Computed values

5-atom copper nucleus on the clean distorted cubic TaN(100) surface, putative global minimum, unreacted with the surface / DFT-PBEsol (remark: the same calculation in r2SCAN+rVV10 missed its lab check; a soft, vacancy-free slab, unlike the real crystal) / Eb/n relative to isolated adatoms (positive = attractive): 0.76 eV / energy required to detach a single atom from the cluster onto the bare surface as an isolated adatom: 0.86 eV / per-atom energy with the bulk metal as zero: 0.93 eV / per-atom atomization energy of the supported cluster, to free atoms and the bare surface: 3.15 eV / fragmentation energy into adsorbed clusters of 3 and 2 atoms: 0.94 eV
a 5-atom Ir cluster on monolayer WSe2, lowest form found, unreacted with the surface / DFT-PBEsol (remark: the same calculation in r2SCAN+rVV10 missed its lab check) / Eb/n relative to isolated adatoms (positive = attractive): 1.75 eV / energy required to detach a single atom from the cluster onto the bare surface as an isolated adatom: 3.23 eV / per-atom energy with the bulk metal as zero: 3.17 eV / per-atom atomization energy of the supported cluster, to free atoms and the bare surface: 5.21 eV
3-atom Ta nanocluster on Ru(0001) with O occupying 25% of the hcp hollows in a (2×2) superstructure, minimum-energy geometry found, adsorbate–surface reaction allowed / DFT-PBEsol (remark: the same calculation in r2SCAN+rVV10 missed its lab check; it reacts with the surface, and a lower structure may well be missing) / Eb/n relative to isolated adatoms (positive = attractive): 1.32 eV / per-atom energy with the bulk metal as zero: -1.50 eV / per-atom atomization energy of the supported cluster, to free atoms and the bare surface: 10.43 eV
adsorbed Mo5 cluster on an α-cristobalite SiO2(101) slab with areal densities of 2.4 nm⁻² for OSi(CH3)3 and 2.4 nm⁻² for OH, putative global minimum, unreacted with the surface / r2SCAN+rVV10 (remark: this method missed its lab check; an atom lies within the surface; may include a change of the surface itself; rests on an intact structure that is metastable against reacting with the surface) / Eb/n relative to isolated adatoms (positive = attractive): 2.26 eV / energy required to detach a single atom from the cluster onto the bare surface as an isolated adatom: 3.39 eV
a 2-atom In cluster on bare TiN(100), lowest form found, unreacted with the surface / r2SCAN+rVV10 (remark: this method missed its lab check) / Eb/n relative to isolated adatoms (positive = attractive): 0.41 eV / energy required to detach a single atom from the cluster onto the bare surface as an isolated adatom: 0.82 eV / per-atom atomization energy of the supported cluster, to free atoms and the bare surface: 2.33 eV
Sb5 cluster on Ti(0001), putative global minimum, unreacted with the surface / DFT-PBEsol (remark: the same calculation in r2SCAN+rVV10 missed its lab check; the program warned about an electronic state; the slab's magnetism may be an artefact) / Eb/n relative to isolated adatoms (positive = attractive): -0.03 eV / energy required to detach a single atom from the cluster onto the bare surface as an isolated adatom: -0.03 eV / per-atom atomization energy of the supported cluster, to free atoms and the bare surface: 4.81 eV / fragmentation energy into adsorbed clusters of 3 and 2 atoms: -0.13 eV
supported W_6 cluster on bare α-MoO3(010), putative global minimum, unreacted with the surface / HSE06+D3(BJ)//r2SCAN+rVV10 (remark: the same calculation in r2SCAN+rVV10 missed its lab check; an atom lies within the surface; includes the cost of raising sunken adatoms to the surface; rests on an intact structure that is metastable against reacting with the surface; the program warned about an electronic state) / Eb/n relative to isolated adatoms (positive = attractive): -0.74 eV
Pt 5-mer on Si(111) with a complete CH3 termination of one CH3 on every top Si atom, putative global minimum, unreacted with the surface / rev-vdW-DF2 (remark: the same calculation in r2SCAN+rVV10 missed its lab check; a larger cell may hold a lower, longer shape; includes a reaction with the surface; rests on an intact structure that is metastable against reacting with the surface) / Eb/n relative to isolated adatoms (positive = attractive): -0.65 eV / energy required to detach a single atom from the cluster onto the bare surface as an isolated adatom: 0.09 eV
adsorbed Ti2 cluster on fully H-capped 4H-SiC(0001) (one Si–H bond per top-layer Si), minimum-energy geometry found, adsorbate–surface reaction allowed / HSE06+D3(BJ)//r2SCAN+rVV10 (remark: the same calculation in r2SCAN+rVV10 missed its lab check; it reacts with the surface, and a lower structure may well be missing) / Eb/n relative to isolated adatoms (positive = attractive): 1.67 eV / per-atom atomization energy of the supported cluster, to free atoms and the bare surface: 3.12 eV
3-atom platinum cluster supported on the bare (10-10) surface of wurtzite ZnO, putative global minimum, unreacted with the surface / rev-vdW-DF2 (remark: the same calculation in r2SCAN+rVV10 missed its lab check; rests on an intact structure that is metastable against reacting with the surface; the flat form isn't level) / Eb/n relative to isolated adatoms (positive = attractive): 1.03 eV / energy required to detach a single atom from the cluster onto the bare surface as an isolated adatom: 2.06 eV / per-atom energy with the bulk metal as zero: 1.85 eV
a 2-atom Ta cluster on monolayer MoS2, lowest form found, unreacted with the surface / DFT-PBEsol (remark: the same calculation in r2SCAN+rVV10 missed its lab check; a much lower form may have been missed; rests on an intact structure that is metastable against reacting with the surface) / Eb/n relative to isolated adatoms (positive = attractive): 0.81 eV / energy required to detach a single atom from the cluster onto the bare surface as an isolated adatom: 1.62 eV / per-atom energy with the bulk metal as zero: 4.45 eV / per-atom atomization energy of the supported cluster, to free atoms and the bare surface: 4.48 eV
Ir_2 on hydroxylated α-Al2O3(0001) (15.3 bridging OH nm⁻²), putative global minimum, unreacted with the surface / r2SCAN+rVV10 (remark: this method missed its lab check) / Eb/n relative to isolated adatoms (positive = attractive): 1.64 eV / energy required to detach a single atom from the cluster onto the bare surface as an isolated adatom: 3.28 eV / per-atom energy with the bulk metal as zero: 4.54 eV / per-atom atomization energy of the supported cluster, to free atoms and the bare surface: 3.04 eV
Bi_5 cluster on an h-BN monolayer, putative global minimum, unreacted with the surface / DFT-PBEsol (remark: the same calculation in r2SCAN+rVV10 missed its lab check) / Eb/n relative to isolated adatoms (positive = attractive): 2.23 eV / energy required to detach a single atom from the cluster onto the bare surface as an isolated adatom: 1.63 eV / per-atom atomization energy of the supported cluster, to free atoms and the bare surface: 2.28 eV / fragmentation energy into adsorbed clusters of 3 and 2 atoms: 2.55 eV
2-atom Rh cluster on the β-Si3N4(10-10) surface with NH2 and NH groups at 4.5 and 4.5 per nm², respectively, putative global minimum, unreacted with the surface / r2SCAN+rVV10 (remark: this method missed its lab check; an atom lies within the surface; may include a change of the surface itself) / Eb/n relative to isolated adatoms (positive = attractive): 0.38 eV / energy required to detach a single atom from the cluster onto the bare surface as an isolated adatom: 0.77 eV
Sn4 cluster on Cu(111), putative global minimum, unreacted with the surface / r2SCAN+rVV10 (remark: this method missed its lab check; a larger cell may hold a lower, longer shape) / Eb/n relative to isolated adatoms (positive = attractive): 0.36 eV / energy required to detach a single atom from the cluster onto the bare surface as an isolated adatom: 0.58 eV / per-atom atomization energy of the supported cluster, to free atoms and the bare surface: 3.97 eV / fragmentation energy into adsorbed clusters of 2 and 2 atoms: 0.72 eV
Ni_4 cluster on the clean MgO(100) surface, putative global minimum, unreacted with the surface / r2SCAN+rVV10 (remark: this method missed its lab check) / Eb/n relative to isolated adatoms (positive = attractive): 1.23 eV / energy required to detach a single atom from the cluster onto the bare surface as an isolated adatom: 1.77 eV / per-atom energy with the bulk metal as zero: 2.08 eV / per-atom atomization energy of the supported cluster, to free atoms and the bare surface: 2.76 eV / fragmentation energy into adsorbed clusters of 2 and 2 atoms: 1.69 eV
Pd_6 cluster on graphene, putative global minimum, unreacted with the surface / DFT-PBEsol (remark: the same calculation in r2SCAN+rVV10 missed its lab check) / Eb/n relative to isolated adatoms (positive = attractive): 1.07 eV / energy required to detach a single atom from the cluster onto the bare surface as an isolated adatom: 1.69 eV / per-atom energy with the bulk metal as zero: 1.84 eV / per-atom atomization energy of the supported cluster, to free atoms and the bare surface: 2.60 eV / fragmentation energy into adsorbed clusters of 4 and 2 atoms: 2.54 eV / fragmentation energy into adsorbed clusters of 3 and 3 atoms: 3.25 eV
Ag_6 cluster on the clean InP(110) surface, putative global minimum, unreacted with the surface / DFT-PBEsol (remark: the same calculation in r2SCAN+rVV10 missed its lab check; a larger cell may hold a lower, longer shape) / Eb/n relative to isolated adatoms (positive = attractive): 0.49 eV / per-atom energy with the bulk metal as zero: 0.64 eV / per-atom atomization energy of the supported cluster, to free atoms and the bare surface: 2.44 eV / fragmentation energy into adsorbed clusters of 4 and 2 atoms: -0.33 eV / fragmentation energy into adsorbed clusters of 3 and 3 atoms: 0.37 eV
Cu_6 cluster on the clean GaAs(110) surface, putative global minimum, unreacted with the surface / rev-vdW-DF2 (remark: the same calculation in r2SCAN+rVV10 missed its lab check; an atom lies within the surface; a larger cell may hold a lower, longer shape; rests on an intact structure that is metastable against reacting with the surface) / Eb/n relative to isolated adatoms (positive = attractive): 0.69 eV / per-atom energy with the bulk metal as zero: 0.82 eV / per-atom atomization energy of the supported cluster, to free atoms and the bare surface: 2.78 eV / fragmentation energy into adsorbed clusters of 4 and 2 atoms: 0.31 eV / fragmentation energy into adsorbed clusters of 3 and 3 atoms: 1.00 eV
Au5 cluster on Mo(110), putative global minimum, unreacted with the surface / r2SCAN+rVV10 (remark: this method missed its lab check) / Eb/n relative to isolated adatoms (positive = attractive): 0.09 eV / per-atom energy with the bulk metal as zero: -0.41 eV / per-atom atomization energy of the supported cluster, to free atoms and the bare surface: 4.23 eV / fragmentation energy into adsorbed clusters of 3 and 2 atoms: 0.20 eV
a 4-atom Ti cluster on monolayer 1T-HfS2, lowest form found, unreacted with the surface / HSE06+D3(BJ)//r2SCAN+rVV10 (remark: the same calculation in r2SCAN+rVV10 missed its lab check) / Eb/n relative to isolated adatoms (positive = attractive): -0.26 eV / per-atom atomization energy of the supported cluster, to free atoms and the bare surface: 3.74 eV / fragmentation energy into adsorbed clusters of 2 and 2 atoms: -0.65 eV
Rh_6 cluster on the clean AlN(10-10) surface, putative global minimum, unreacted with the surface / rev-vdW-DF2 (remark: the same calculation in r2SCAN+rVV10 missed its lab check; a larger cell may hold a lower, longer shape; the flat form isn't level) / Eb/n relative to isolated adatoms (positive = attractive): 1.02 eV / energy required to detach a single atom from the cluster onto the bare surface as an isolated adatom: 1.48 eV / per-atom energy with the bulk metal as zero: 1.41 eV / per-atom atomization energy of the supported cluster, to free atoms and the bare surface: 4.70 eV / fragmentation energy into adsorbed clusters of 4 and 2 atoms: 1.69 eV / fragmentation energy into adsorbed clusters of 3 and 3 atoms: 1.57 eV
a 6-atom Au cluster on bare tetragonal W2N(001), of the β-Mo2N type, lowest form found, unreacted with the surface / DFT-PBEsol (remark: the same calculation in r2SCAN+rVV10 missed its lab check; the surface is metastable, as it has a lower form; the flat form isn't level) / Eb/n relative to isolated adatoms (positive = attractive): -0.10 eV / energy required to detach a single atom from the cluster onto the bare surface as an isolated adatom: -0.52 eV / per-atom energy with the bulk metal as zero: -0.37 eV / per-atom atomization energy of the supported cluster, to free atoms and the bare surface: 4.10 eV / fragmentation energy into adsorbed clusters of 4 and 2 atoms: 1.14 eV / fragmentation energy into adsorbed clusters of 3 and 3 atoms: 0.58 eV